Simulation summary

In5Al2GaN8 (Cm); HISS; energy relative to the composition-weighted average of In5Al3N8 and In5Ga3N8 in their Cm forms 0.501 meV/atom
In5AlGa2N8 (Cm); r²SCAN+rVV10; energy relative to the composition-weighted average of In5Al3N8 and In5Ga3N8 in their Cm forms 1.611 meV/atom